Calculated properties

Co3Ni5Si8 (space group Pm), -1% uniaxial strain along [001] by GFN1-xTB (tight binding) => atomic volume 13 Å³/atom
cubic BiLi₃ (space group #225) by DFT (r2SCAN) => atomic volume 19 Å³/atom